Relaxed structures from a DFT study of Se on As's site in Al8SbAs7 (F-43m)

They can include metastable forms and reference structures, such as a clean host or a free molecule. Learned potentials proposed many of the starting structures, and made any amorphous part.

A periodic cell (Al32As27Sb4Se, charge +1), relaxed in r2SCAN:
64
Lattice="0 11.485 0 -11.485 0 0 0 0 11.485" pbc="T T T"
As -2.866 2.872 0.001
As -8.61 8.616 0.001
Al -4.304 1.434 1.426
Al -1.427 4.306 1.426
Al -10.051 7.18 1.424
Al -7.177 10.057 1.424
Al -9.989 1.494 1.491
Al -7.234 4.248 1.48
Al -4.239 7.245 1.476
Al -1.487 9.996 1.486
As -2.862 0.013 2.86
As -5.745 2.873 2.868
As -0.002 2.872 2.865
As -8.611 5.738 2.866
As -2.864 5.756 2.863
As -11.47 8.621 2.861
As -5.727 8.621 2.863
As -8.611 11.481 2.865
Al -7.236 1.486 4.243
Al -9.997 4.248 4.243
Al -1.475 7.244 4.238
Al -4.238 10.007 4.238
Al -1.427 1.433 4.302
Al -4.256 4.266 4.255
Al -7.221 7.231 4.25
Al -10.051 10.057 4.302
As -11.482 0.002 5.737
Sb -5.738 0 5.735
As -8.614 2.869 5.733
As -2.87 2.872 5.744
Sb -11.482 5.744 5.735
Se -5.746 5.74 5.744
As -8.612 8.614 5.744
As -2.863 8.62 5.726
Al -10.056 1.428 7.181
Al -4.247 1.486 7.234
Al -1.483 4.248 7.233
Al -7.229 4.254 7.227
Al -9.998 7.236 7.233
Al -4.252 7.231 7.22
Al -7.235 10.001 7.233
Al -1.426 10.057 7.177
As -8.612 0.005 8.611
As -11.479 2.872 8.611
As -5.735 2.869 8.614
As -8.614 5.747 8.614
As -2.867 5.738 8.61
As -5.746 8.615 8.609
As -0.001 8.616 8.608
As -2.868 11.482 8.608
Al -1.493 1.495 9.987
Al -4.245 4.248 9.996
Al -7.234 7.237 9.997
Al -1.426 7.181 10.05
Al -9.987 9.989 9.986
Al -4.303 10.057 10.049
Al -7.182 1.427 10.055
Al -10.056 4.301 10.055
Sb -11.478 0.003 11.476
As -5.737 0.002 11.48
As -8.612 2.871 11.477
As -11.482 5.745 11.48
Sb -5.736 5.745 11.482
As -2.862 8.622 11.471

A periodic cell (Al32As27Sb4Se, charge -1), relaxed in r2SCAN with forces of up to 0.17 eV/Å left:
64
Lattice="0 11.485 0 -11.485 0 0 0 0 11.485" pbc="T T T"
As -2.875 2.881 0.022
As -8.604 8.608 0.021
As -2.852 8.63 0.039
Al -4.319 1.429 1.422
Al -1.42 4.317 1.42
Al -10.053 7.165 1.424
Al -7.166 10.063 1.417
Al -9.995 1.487 1.485
Al -7.242 4.24 1.472
Al -4.234 7.251 1.512
Al -1.491 9.993 1.538
As -2.874 0.034 2.874
As -5.76 2.859 2.853
As -0.008 2.864 2.86
As -8.624 5.722 2.853
As -2.877 5.721 2.87
As -11.451 8.609 2.874
As -5.762 8.608 2.871
As -8.618 11.474 2.861
Al -7.244 1.477 4.235
Al -10.006 4.239 4.236
Al -1.489 7.233 4.222
Al -4.25 9.996 4.222
Al -1.42 1.422 4.319
Al -4.334 4.28 4.267
Al -7.203 7.15 4.265
Al -10.062 10.063 4.318
Sb -5.736 0.003 5.744
As -8.629 2.854 5.716
As -2.883 2.881 5.704
Sb -11.481 5.749 5.744
Se -5.78 5.704 5.696
As -8.602 8.6 5.703
As -2.874 8.61 5.654
As -0.029 11.454 5.781
Al -7.208 4.275 7.141
Al -10.063 1.421 7.154
Al -4.244 1.53 7.237
Al -1.482 4.214 7.222
Al -9.955 7.241 7.237
Al -7.272 10.002 7.222
Al -1.519 9.966 7.239
Al -3.557 7.928 7.929
As -8.617 0.033 8.601
As -2.875 0.054 8.616
As -11.451 2.867 8.6
As -5.762 2.894 8.595
As -8.59 5.721 8.594
As -2.831 5.665 8.609
As -11.433 8.607 8.617
As -5.821 8.65 8.606
Al -1.497 1.536 9.986
Al -4.239 4.241 9.984
Al -7.244 7.244 9.984
Al -1.492 7.225 9.99
Al -9.949 9.986 9.986
Al -4.253 9.985 9.982
Al -7.169 1.432 10.052
Al -10.05 4.312 10.05
As -8.618 2.865 11.472
Sb -5.731 5.752 11.481
As 0.001 5.766 11.463
As -5.713 11.48 11.46
Sb -0.008 11.476 11.472

A periodic cell (Al32As27Sb4Se, charge +1), relaxed in r2SCAN:
64
Lattice="0 11.485 0 -11.485 0 0 0 0 11.485" pbc="T T T"
As -2.863 2.889 0
As -8.61 8.611 0.003
Al -4.252 1.382 1.375
Al -7.282 4.298 1.44
Al -1.413 4.313 1.427
Al -10.053 7.175 1.426
Al -7.173 10.04 1.429
Al -10.002 1.494 1.495
Al -4.24 7.258 1.493
Al -1.491 9.992 1.486
As -2.869 0.006 2.881
Se -5.742 2.865 2.871
As -0.007 2.87 2.868
As -8.614 5.746 2.884
As -2.864 5.74 2.851
As -11.478 8.614 2.866
As -5.748 8.613 2.869
As -8.617 11.475 2.855
Al -10.002 4.244 4.244
Al -1.49 7.239 4.25
Al -4.245 9.976 4.242
Al -7.29 1.442 4.296
Al -1.419 1.429 4.309
Al -7.173 7.182 4.309
Al -10.056 10.047 4.315
Al -4.247 4.366 4.362
As -8.618 2.884 5.747
As -2.867 2.856 5.736
Sb -11.476 5.747 5.742
As -5.752 5.74 5.74
As -8.611 8.612 5.733
As -2.867 8.614 5.744
As -11.483 11.483 5.741
Sb -5.72 11.483 5.742
Al -10.057 1.423 7.178
Al -7.173 4.308 7.182
Al -1.49 4.253 7.233
Al -9.984 7.24 7.241
Al -4.305 7.176 7.172
Al -7.242 9.988 7.235
Al -1.429 10.05 7.173
Al -4.246 1.497 7.251
As -8.611 0.005 8.611
As -11.479 2.873 8.611
As -5.749 2.872 8.613
As -8.609 5.735 8.612
As -2.864 5.753 8.606
As -5.735 8.613 8.61
As -0.002 8.614 8.609
As -2.869 11.477 8.61
Al -7.173 1.43 10.042
Al -1.492 1.488 9.985
Al -4.239 4.247 9.968
Al -10.052 4.312 10.049
Al -7.238 7.234 9.988
Al -1.426 7.177 10.048
Al -9.985 9.983 9.983
Al -4.307 10.052 10.049
As -5.753 -0.001 11.484
As -8.616 2.854 11.478
As -11.479 5.746 11.477
Sb -5.711 5.746 11.479
As -2.864 8.619 11.471
Sb -11.478 11.483 11.476

A periodic cell (Al32As27Sb4Se, charge -1), relaxed in r2SCAN:
64
Lattice="0 11.485 0 -11.485 0 0 0 0 11.485" pbc="T T T"
As -5.703 0.015 0.019
As -2.908 8.555 0.005
Sb -5.947 5.512 0.229
Al -4.101 1.356 1.379
Al -1.372 4.311 1.431
Al -10.03 7.205 1.438
Al -7.148 10.028 1.433
Al -9.978 1.467 1.475
Al -4.322 7.141 1.469
Al -1.5 9.927 1.491
Al -7.586 3.837 1.904
As -2.805 5.77 2.848
As -8.619 11.421 2.82
Se -5.324 2.826 2.916
As -11.451 2.871 2.87
As -8.657 5.824 2.929
As -11.466 8.612 2.877
As -5.715 8.607 2.874
As -2.804 11.44 2.9
Al -7.493 1.857 3.885
Al -1.379 1.43 4.312
Al -9.977 4.268 4.273
Al -7.159 7.189 4.314
Al -1.491 7.279 4.266
Al -10.016 10.03 4.31
Al -4.306 10.053 4.285
Al -4.1 4.364 4.387
Sb -5.91 0.168 5.574
As -5.703 5.723 5.726
As -11.437 11.477 5.749
As -2.803 2.841 5.787
As -8.619 2.923 5.805
Sb -0.039 5.75 5.77
As -8.586 8.609 5.758
As -2.896 8.65 5.753
Al -10.016 1.432 7.196
Al -4.306 1.457 7.174
Al -7.147 4.309 7.198
Al -9.983 7.234 7.237
Al -4.297 7.175 7.194
Al -7.184 10.028 7.199
Al -1.421 10.056 7.171
Al -1.5 4.25 7.299
As -11.466 2.865 8.614
As -5.715 2.867 8.619
As -8.586 5.75 8.609
As -5.741 8.593 8.634
As -0.001 8.611 8.616
As -8.587 11.47 8.618
As -2.896 11.474 8.577
As -2.907 5.736 8.672
Al -1.491 1.477 9.948
Al -7.159 1.427 10.038
Al -10.03 4.303 10.023
Al -9.983 9.989 9.993
Al -4.322 4.274 10.085
Al -7.194 7.154 10.071
Al -1.429 7.166 10.061
Al -4.297 10.033 10.051
As -8.658 2.812 11.403
As -2.806 2.894 11.457
As -11.439 5.753 11.474
As -8.585 8.617 11.476
Sb -0.039 11.457 11.476

A periodic cell (Al64As55Sb8Se, charge +1), relaxed in r2SCAN:
128
Lattice="-11.485 0 11.485 0 11.485 11.485 -11.485 11.485 0" pbc="T T T"
As -2.872 2.87 0.007
Sb -5.743 5.741 0.001
As -2.872 0.005 2.872
As -5.736 2.871 2.872
As -0.016 2.871 2.871
As -8.612 5.747 2.872
As -2.872 5.736 2.872
As -11.479 8.615 2.871
As -5.748 8.608 2.871
Al -4.312 4.311 4.311
Al -7.175 7.171 4.314
Al -10.057 10.051 4.319
Al -12.922 12.915 4.314
Sb -5.743 0.001 5.742
As -8.612 2.871 5.748
As -2.872 2.871 5.737
Sb -11.481 5.743 5.744
As -5.743 5.741 5.742
Sb -0.002 5.745 5.747
As -14.356 8.615 5.749
As -8.611 8.615 5.738
As -11.485 11.485 5.742
As -2.869 8.61 5.751
Al -7.176 4.315 7.17
Al -9.989 7.241 7.24
Al -4.314 7.172 7.173
Al -7.24 9.992 7.237
Al -12.914 10.054 7.177
Al -10.058 12.91 7.178
Al -15.731 12.979 7.234
Al -12.982 15.731 7.236
As -8.615 0.003 8.612
As -11.479 2.869 8.615
As -5.749 2.87 8.607
As -14.357 5.747 8.616
As -8.612 5.737 8.615
As -2.87 5.748 8.614
As -17.222 8.614 8.614
As -11.49 8.613 8.615
As -5.737 8.614 8.614
As -0.005 8.612 8.614
As -14.357 11.479 8.613
As -8.611 11.49 8.613
As -2.869 11.476 8.617
As -11.479 14.357 8.613
As -5.747 14.356 8.62
As -8.615 17.222 8.616
Al -10.058 4.321 10.049
Al -7.242 7.238 9.99
Al -15.788 10.05 10.049
Al -9.99 9.99 9.989
Al -18.658 12.919 10.036
Al -12.974 12.972 9.986
Al -15.735 15.73 9.973
Al -12.915 7.177 10.053
Al -4.314 10.056 10.057
Al -7.175 12.915 10.058
Al -10.051 15.793 10.055
Al -12.915 18.659 10.054
As -11.486 5.742 11.486
As -14.357 8.613 11.481
As -8.612 8.613 11.491
As -2.87 8.613 11.479
As -17.241 11.484 11.485
Sb -11.482 11.485 11.486
As -5.743 11.486 11.486
Sb -0.004 11.478 11.481
As -20.103 14.34 11.48
As -14.353 14.368 11.49
As -8.612 14.355 11.48
Sb -17.208 17.227 11.486
As -11.483 17.227 11.484
As -8.616 20.095 11.489
Al -12.923 4.315 12.914
Al -10.058 7.18 12.908
Al -18.659 10.036 12.917
Al -7.176 10.059 12.914
Al -15.733 12.856 12.857
Al -4.312 12.918 12.918
Al -18.777 15.785 12.926
Al -12.897 15.794 12.92
Al -10.052 18.657 12.92
Al -15.731 7.233 12.979
Al -12.974 9.987 12.971
Al -21.499 12.981 12.98
Al -9.984 12.979 12.979
Al -7.236 15.732 12.982
Al -15.735 18.741 12.984
Al -12.983 21.477 12.983
As -20.102 11.48 14.339
As -14.352 17.224 14.346
As -11.479 8.613 14.358
As -5.748 8.621 14.358
As -14.353 11.489 14.371
As -8.612 11.479 14.357
Se -17.226 14.359 14.357
As -11.482 14.355 14.358
As -20.101 17.232 14.37
Al -12.981 7.235 15.731
Al -15.732 9.971 15.731
Al -7.236 12.982 15.731
Al -21.497 15.732 15.731
Al -9.984 15.736 15.735
Al -12.973 18.729 15.743
Al -15.73 21.48 15.735
Al -10.05 10.056 15.792
Al -18.776 12.927 15.785
Al -12.896 12.919 15.795
Al -18.656 18.676 15.794
Al -15.729 15.858 15.859
As -8.614 8.614 17.223
Sb -17.204 11.486 17.227
As -11.481 11.483 17.229
As -14.352 14.343 17.226
As -20.101 14.371 17.232
As -17.238 17.228 17.229
Al -12.914 10.054 18.659
Al -10.051 12.921 18.657
Al -15.732 12.982 18.743
Al -12.973 15.744 18.729
Al -18.657 15.795 18.677
Al -21.474 18.723 18.723
Al -15.787 18.665 18.665
Al -18.719 21.477 18.72
Al -12.982 12.982 21.478
Al -15.731 15.735 21.481
Al -18.72 18.721 21.476
Al -21.475 21.474 21.474

A periodic cell (Al32As27Sb4Se, charge +1), relaxed in HSE06:
64
Lattice="0 11.485 0 -11.485 0 0 0 0 11.485" pbc="T T T"
As -2.866 2.884 0.001
As -8.608 8.613 0.004
Al -4.25 1.375 1.371
Al -7.285 4.296 1.442
Al -1.416 4.311 1.426
Al -10.053 7.177 1.424
Al -7.172 10.043 1.43
Al -9.999 1.495 1.495
Al -4.242 7.252 1.494
Al -1.49 9.988 1.487
As -2.868 0.007 2.879
Se -5.738 2.868 2.871
As -0.007 2.872 2.868
As -8.614 5.748 2.88
As -2.863 5.738 2.854
As -11.476 8.614 2.866
As -5.748 8.613 2.868
As -8.616 11.475 2.857
Al -9.998 4.243 4.244
Al -4.245 9.977 4.242
Al -7.29 1.444 4.293
Al -1.42 1.431 4.309
Al -7.173 7.181 4.308
Al -1.49 7.241 4.25
Al -10.057 10.046 4.316
Al -4.247 4.371 4.365
Sb -5.724 0 5.739
As -8.614 2.881 5.748
As -2.867 2.861 5.733
Sb -11.481 5.744 5.739
As -5.751 5.743 5.741
As -8.61 8.613 5.733
As -2.869 8.614 5.746
As 0.001 11.483 5.74
Al -10.057 1.422 7.176
Al -4.246 1.497 7.247
Al -7.172 4.308 7.182
Al -1.489 4.252 7.236
Al -9.986 7.238 7.238
Al -4.305 7.177 7.175
Al -7.241 9.989 7.235
Al -1.429 10.051 7.173
As -8.61 0.007 8.61
As -11.475 2.871 8.61
As -5.748 2.871 8.612
As -8.609 5.734 8.612
As -2.866 5.752 8.608
As -5.734 8.614 8.611
As -0.002 8.614 8.61
As -2.869 11.479 8.61
Al -7.174 1.43 10.043
Al -1.49 1.488 9.984
Al -4.242 4.246 9.972
Al -10.055 4.314 10.048
Al -7.238 7.235 9.988
Al -1.427 7.176 10.048
Al -9.986 9.985 9.985
Al -4.304 10.049 10.047
As -8.615 2.859 11.475
As -11.48 5.745 11.48
Sb -5.719 5.743 11.481
As -2.866 8.615 11.473
Sb -11.479 11.484 11.48
As -5.75 11.483 11.48

A periodic cell (Al32As27Sb4Se, net moment 1 μB), relaxed in HSE06:
64
Lattice="0 11.485 0 -11.485 0 0 0 0 11.485" pbc="T T T"
As -5.738 -0.001 0.008
As -2.856 2.882 0.007
As -11.468 5.741 0.001
Sb -5.736 5.717 0.024
As -8.599 8.609 0.01
Sb -0.001 11.473 0.012
Al -4.225 1.378 1.393
Al -1.415 4.301 1.44
Al -10.038 7.179 1.441
Al -7.17 10.031 1.443
Al -9.987 1.491 1.509
Al -7.314 4.259 1.482
Al -4.239 7.242 1.505
Al -1.503 9.964 1.511
As -2.864 -0.001 2.892
Se -5.723 2.862 2.88
As 0 2.867 2.875
As -2.857 5.734 2.859
As -8.617 5.754 2.895
As -11.466 8.607 2.877
As -5.743 8.607 2.875
As -8.606 11.467 2.862
Al -1.422 1.431 4.311
Al -7.294 1.456 4.285
Al -9.987 4.233 4.25
Al -7.175 7.182 4.313
Al -1.491 7.24 4.253
Al -10.04 10.034 4.317
Al -4.24 9.967 4.25
Al -4.225 4.349 4.364
As -2.864 2.849 5.743
As -5.738 5.734 5.742
As -8.608 8.604 5.742
As -11.472 11.48 5.746
Sb -5.734 11.481 5.745
As -8.606 2.88 5.759
Sb -0.001 5.73 5.753
As -2.861 8.612 5.754
Al -10.04 1.424 7.192
Al -7.17 4.299 7.195
Al -4.292 7.174 7.186
Al -1.427 10.041 7.185
Al -4.24 1.491 7.26
Al -1.503 4.231 7.263
Al -9.981 7.232 7.251
Al -7.246 9.972 7.255
As -8.607 0.001 8.623
As -11.467 2.865 8.62
As -5.743 2.867 8.619
As -8.599 5.731 8.618
As -2.868 5.749 8.623
As -11.482 8.61 8.617
As -5.726 8.606 8.621
As -2.861 11.472 8.615
Al -7.175 1.429 10.045
Al -1.491 1.488 9.987
Al -4.239 4.236 9.985
Al -10.038 4.3 10.047
Al -7.234 7.229 9.998
Al -9.98 9.976 9.995
Al -1.428 7.173 10.054
Al -4.292 10.04 10.053
As -8.617 2.846 11.473
As -2.868 8.603 11.478

A periodic cell (Al32As27Sb4Se, charge -1), relaxed in HSE06 with forces of up to 0.12 eV/Å left:
64
Lattice="0 11.485 0 -11.485 0 0 0 0 11.485" pbc="T T T"
As -5.702 0.021 0.026
As -2.91 8.559 0.002
Sb -5.965 5.492 0.249
Al -4.09 1.355 1.381
Al -1.381 4.304 1.437
Al -10.031 7.205 1.436
Al -7.145 10.022 1.429
Al -9.967 1.466 1.47
Al -4.333 7.143 1.454
Al -1.506 9.924 1.495
Al -7.584 3.834 1.907
As -2.815 5.779 2.839
As -8.61 11.418 2.821
Se -5.31 2.823 2.919
As -11.437 2.872 2.87
As -8.647 5.83 2.921
As -11.462 8.616 2.878
As -5.715 8.605 2.874
As -2.809 11.432 2.911
Al -7.495 1.867 3.874
Al -1.385 1.437 4.305
Al -9.966 4.272 4.274
Al -7.157 7.193 4.318
Al -1.497 7.282 4.261
Al -10.014 10.033 4.314
Al -4.315 10.048 4.297
Al -4.089 4.36 4.387
Sb -5.921 0.188 5.554
As -5.702 5.717 5.72
As -11.447 11.481 5.744
As -2.81 2.831 5.796
As -8.611 2.92 5.807
Sb -0.038 5.752 5.77
As -8.58 8.615 5.762
As -2.898 8.646 5.758
Al -10.015 1.427 7.193
Al -4.316 1.445 7.179
Al -7.145 4.313 7.203
Al -9.976 7.237 7.244
Al -4.306 7.175 7.193
Al -7.168 10.038 7.189
Al -1.424 10.054 7.173
Al -1.505 4.247 7.302
As -11.462 2.863 8.611
As -5.716 2.868 8.622
As -8.58 5.753 8.619
As -5.747 8.594 8.633
As -0.005 8.608 8.618
As -8.58 11.466 8.611
As -2.899 11.469 8.582
As -2.911 5.739 8.667
Al -1.496 1.48 9.945
Al -7.157 1.424 10.035
Al -10.031 4.305 10.022
Al -9.977 9.984 9.988
Al -4.333 4.287 10.084
Al -7.175 7.147 10.081
Al -1.434 7.164 10.062
Al -4.306 10.033 10.053
As -8.648 2.821 11.397
As -2.814 2.902 11.448
As -11.447 5.748 11.48
As -8.581 8.609 11.472
Sb -0.038 11.455 11.476

A periodic cell (Al32As27Sb4Se, charge +1), relaxed in DD-RSH-CAM:
64
Lattice="0 11.485 0 -11.485 0 0 0 0 11.485" pbc="T T T"
As -2.867 2.884 0.001
As -8.608 8.613 0.004
Al -4.254 1.379 1.375
Al -7.281 4.293 1.445
Al -1.416 4.311 1.426
Al -10.052 7.176 1.425
Al -7.172 10.043 1.43
Al -9.999 1.495 1.496
Al -4.242 7.252 1.494
Al -1.491 9.989 1.488
As -2.869 0.008 2.879
Se -5.738 2.868 2.871
As -0.007 2.872 2.868
As -8.613 5.746 2.88
As -2.864 5.737 2.854
As -11.476 8.614 2.866
As -5.748 8.613 2.868
As -8.615 11.476 2.857
Al -9.998 4.243 4.244
Al -1.491 7.24 4.25
Al -4.245 9.977 4.242
Al -7.286 1.447 4.29
Al -1.42 1.431 4.309
Al -7.173 7.181 4.308
Al -10.057 10.047 4.316
Al -4.251 4.367 4.361
Sb -5.724 0.001 5.739
As -8.613 2.881 5.747
As -2.868 2.861 5.731
Sb -11.481 5.744 5.739
As -5.751 5.742 5.74
As -8.61 8.613 5.732
As -2.869 8.614 5.746
As 0.001 11.483 5.74
Al -10.056 1.423 7.176
Al -4.246 1.498 7.247
Al -7.172 4.308 7.181
Al -1.49 4.251 7.236
Al -9.986 7.238 7.238
Al -4.305 7.176 7.174
Al -7.24 9.989 7.235
Al -1.429 10.051 7.173
As -8.61 0.007 8.61
As -11.475 2.871 8.61
As -5.748 2.871 8.612
As -8.609 5.734 8.612
As -2.866 5.752 8.607
As -5.734 8.614 8.611
As -0.002 8.614 8.609
As -2.869 11.479 8.61
Al -7.174 1.43 10.043
Al -1.491 1.489 9.985
Al -4.242 4.246 9.972
Al -10.054 4.314 10.049
Al -7.238 7.234 9.989
Al -1.427 7.175 10.049
Al -9.986 9.985 9.985
Al -4.305 10.05 10.048
As -5.75 -0.001 11.482
As -8.613 2.859 11.476
As -11.48 5.745 11.48
Sb -5.718 5.742 11.482
As -2.866 8.616 11.473
Sb -11.479 11.484 11.48

A periodic cell (Al32As27Sb4Se, net moment 1 μB), relaxed in DD-RSH-CAM:
64
Lattice="0 11.485 0 -11.485 0 0 0 0 11.485" pbc="T T T"
As -5.738 0 0.008
As -2.857 2.883 0.008
As -11.467 5.741 0.001
Sb -5.735 5.717 0.024
As -8.599 8.609 0.01
Sb -0.001 11.473 0.012
Al -4.23 1.381 1.395
Al -1.415 4.301 1.44
Al -10.037 7.178 1.442
Al -7.17 10.032 1.443
Al -9.988 1.491 1.509
Al -7.309 4.257 1.484
Al -4.239 7.242 1.505
Al -1.504 9.965 1.511
As -2.865 0.001 2.892
Se -5.723 2.862 2.88
As 0 2.867 2.875
As -2.857 5.733 2.859
As -8.615 5.752 2.895
As -11.466 8.607 2.877
As -5.743 8.607 2.875
As -8.605 11.469 2.862
Al -1.422 1.43 4.312
Al -7.29 1.458 4.284
Al -9.988 4.233 4.251
Al -7.175 7.181 4.313
Al -1.492 7.239 4.253
Al -10.039 10.035 4.317
Al -4.24 9.967 4.25
Al -4.229 4.346 4.361
As -2.865 2.849 5.741
As -5.738 5.734 5.742
As -8.607 8.604 5.741
As -11.471 11.48 5.746
Sb -5.733 11.481 5.745
As -8.604 2.88 5.757
Sb -0.001 5.73 5.754
As -2.861 8.611 5.754
Al -10.04 1.424 7.191
Al -7.17 4.299 7.194
Al -4.293 7.173 7.186
Al -1.427 10.042 7.185
Al -4.24 1.491 7.26
Al -1.504 4.231 7.261
Al -9.98 7.231 7.251
Al -7.246 9.973 7.254
As -8.607 0.001 8.623
As -11.466 2.865 8.62
As -5.743 2.867 8.619
As -8.599 5.731 8.618
As -2.868 5.749 8.623
As -11.482 8.61 8.617
As -5.726 8.606 8.621
As -2.861 11.473 8.616
Al -7.175 1.428 10.046
Al -1.491 1.488 9.988
Al -4.24 4.236 9.985
Al -10.037 4.3 10.049
Al -7.234 7.229 9.998
Al -9.98 9.976 9.995
Al -1.428 7.172 10.054
Al -4.293 10.041 10.053
As -8.616 2.846 11.475
As -2.868 8.604 11.478

A periodic cell (Al32As27Sb4Se, charge -1), relaxed in DD-RSH-CAM with forces of up to 0.12 eV/Å left:
64
Lattice="0 11.485 0 -11.485 0 0 0 0 11.485" pbc="T T T"
As -5.702 0.023 0.026
As -2.911 8.559 0.002
Sb -5.969 5.489 0.253
Al -4.094 1.359 1.385
Al -1.381 4.304 1.438
Al -10.03 7.205 1.436
Al -7.143 10.021 1.429
Al -9.966 1.466 1.47
Al -4.335 7.142 1.453
Al -1.508 9.924 1.496
Al -7.582 3.835 1.906
As -2.817 5.778 2.838
As -8.608 11.419 2.821
Se -5.318 2.823 2.919
As -11.435 2.872 2.869
As -8.645 5.829 2.921
As -11.461 8.616 2.878
As -5.713 8.605 2.874
As -2.811 11.433 2.911
Al -7.492 1.864 3.877
Al -1.385 1.438 4.305
Al -9.966 4.272 4.274
Al -7.156 7.193 4.319
Al -1.498 7.283 4.26
Al -10.013 10.033 4.315
Al -4.316 10.049 4.298
Al -4.093 4.357 4.383
Sb -5.923 0.189 5.552
As -5.702 5.716 5.719
As -11.448 11.482 5.744
As -2.812 2.831 5.794
As -8.608 2.92 5.807
Sb -0.039 5.751 5.77
As -8.579 8.615 5.762
As -2.898 8.646 5.758
Al -10.014 1.427 7.192
Al -4.317 1.444 7.178
Al -7.143 4.313 7.204
Al -9.976 7.237 7.243
Al -4.306 7.175 7.193
Al -7.167 10.038 7.189
Al -1.424 10.054 7.174
Al -1.506 4.246 7.302
As -11.461 2.864 8.611
As -5.714 2.868 8.622
As -8.578 5.754 8.619
As -5.747 8.594 8.633
As -0.004 8.608 8.618
As -8.579 11.466 8.611
As -2.899 11.469 8.582
As -2.911 5.739 8.667
Al -1.497 1.481 9.945
Al -7.155 1.423 10.034
Al -10.03 4.306 10.023
Al -9.977 9.985 9.988
Al -4.335 4.289 10.085
Al -7.174 7.146 10.081
Al -1.435 7.164 10.062
Al -4.307 10.033 10.053
As -8.645 2.821 11.398
As -2.816 2.903 11.448
As -11.446 5.748 11.48
As -8.579 8.609 11.471
Sb -0.039 11.456 11.477
